Computed values

| Formula | Symmetry | System | Theory | Remark | Result |
|---|---|---|---|---|---|
| WZnAl₂(100) surface | I4̄m2 | 7.4 Å slab | SCAN+rVV10 | - | mean density of states in a window of roughly ±0.2 eV centred on E_F 0.396 states/eV per atom |
| Au3TaSe4 | P-43m | neutral Au vacancy, 32-atom cell, from the pure elements | PBEsol | - | defect formation energy 0.27 eV |
| RbCdInCl₆ | P312 | neutral chlorine vacancy defect, 27-atom cell, chemical potentials of the pure elements | PBEsol | - | defect formation energy 2.86 eV |
| Y₂PtPd₃In₂ | P3m1 | cadmium atom occupying an indium lattice site (next to 6 Pd), substitution level 1/8 | r2SCAN | - | substitution energy E_sub 0.49 eV |
| V₂Pt₉Ag | P4/mmm | gold atom occupying a platinum lattice site (site 1 of 4), substitution level 1/18 | r2SCAN+rVV10 | doubtful | total spin magnetic moment of the cell 3.981 μ_B |
| Ta2WMo6 | C2/m | (100) surface, 12.2 Å film | r2SCAN | - | E_vac − E_F 3.93 eV |
| HfTaSe4 | P-3m1 | - | mBEEF | - | mean density of states in a window of roughly ±0.4 eV centred on E_F 0.332 states/eV per atom |
| Ge5Si2C | Cmm2 | neutral C vacancy, 32-atom cell, from the pure elements | PBEsol | doubtful: a label or description may not fit the structure that was computed | defect formation energy -0.87 eV |
| RhPCl₂ | - | silicon atom occupying a phosphorus lattice site in a sheet, substitution level 1/9 | AM05 | doubtful | E_vac − E_F 6.45 eV |
| BaAgCuSb₂ | - | slab model of the (100) surface, approximately 7 Å thick, indexed in the unit cell of the ordered structure | HISS | - | E_vac − E_F 4.23 eV |
| Sn₃Te₄ | R3̄m | - | LDA | - | mean density of states in a window of roughly ±0.4 eV centred on E_F 0.548 states/eV per atom |
| neptunyl difluoride | R3̄m | - | HSE06+D3(BJ) | - | highest spin moment of any atom 0.816 μ_B |
| BaMnP₂S₈(112̄0) surface | P3̄ | 8.7 Å slab | r2SCAN | - | electron affinity χ 5.89 eV |
| Mg₄CdTe₅ | Cm | neutral magnesium vacancy defect (site 3 of 4), 30-atom cell, chemical potentials of the pure elements | PBEsol+D3(BJ) | doubtful: it includes the strain energy of another functional's geometry | defect formation energy 4.35 eV |
| HfNi₂Te₃(110) surface | C2/m | 11.2 Å slab | HSE06 | - | E_vac − E_F 4.96 eV |
| Y₃Sc₃In₂N₈ | Pm | mercury atom occupying an indium lattice site (site 1 of 2), substitution level 1/4 | PBEsol | - | substitution energy E_sub 2.66 eV |
| V₂ZnN(101̄0) surface | P6₃/mmc | 7.4 Å slab | HSE06 | - | theoretical E_g 0.00 eV |
| cobalt metal | - | slab model of the (0001) surface, thickness ≈ 10 Å, Ir substituted for the outermost Co | WC | - | mean density of states in a window of roughly ±0.2 eV centred on E_F 1.123 states/eV per atom; spin polarisation near the Fermi level -11.73 %; highest spin moment of any atom 1.688 μ_B |
| FeSb2F8 | C2/m | - | PBEsol | doubtful: the gap is so narrow that the bands may be crossed or inverted | theoretical E_g 0.03 eV |
| In₂Ga₃AlSb₆ | P4̄m2 | germanium atom occupying an antimony lattice site (site 1 of 3), substitution level 1/12 | r2SCAN+SOC | - | substitution energy E_sub 0.89 eV |
| Sc₅Ni₄Zn(110) surface | P4/mmm | 6.7 Å slab | r2SCAN | - | E_vac − E_F 3.64 eV |
| V₁₁W₂ | R3̄m | neutral vanadium vacancy defect (6-fold site), periodic cell with 52 atoms | SG4 | - | mean density of states in a window of roughly ±0.4 eV centred on E_F 1.073 states/eV per atom |
| Ca₂PdAu | P2₁/m | - | r2SCAN | - | E_f -0.79 eV per atom |
| Rh₃Cu(112̄0) surface | R3̄m | 6.7 Å slab | r2SCAN+SOC | doubtful: it includes the strain energy of another functional's geometry | E_surf 2.44 J/m^2 |
| Sn4SbAs2 | I-42m | - | PBEsol | - | bulk modulus B 40 GPa |
| MgRuCoSi(110) surface | F4̄3m | 12.3 Å slab | r2SCAN | - | E_vac − E_F 4.24 eV |
| CaCuAs | P6̄m2 | neutral calcium vacancy defect, 24-atom cell, chemical potentials of the pure elements | r2SCAN | - | defect formation energy 3.43 eV |
| Hf2Fe2IrRhAl2 | P-4m2 | - | PBEsol | - | theoretical E_g 0.00 eV |
| Mg₂Cd₆TeSSe₆ | P1 | - | r2SCAN | - | cell volume per atom 28.5 Å³ per atom |
| BaZn₂Bi₂(101̄1) surface | P3̄m1 | 10.8 Å slab | r2SCAN+SOC | doubtful | E_vac − E_F 3.38 eV |
| GaAl2N2P | P3m1 | neutral P interstitial, 24-atom cell, from the pure elements | PET-OMAD-S (machine-learned potential) | - | defect formation energy 3.25 eV |
| BaAgSi(001) surface | P2₁3 | 13.6 Å slab | r2SCAN | - | mean density of states in a window of roughly ±0.2 eV centred on E_F 0.541 states/eV per atom |